Within r²SCAN, TlIr₂As₂ (I4/mmm, no. 139) is found to have a bulk modulus B of 68 GPa.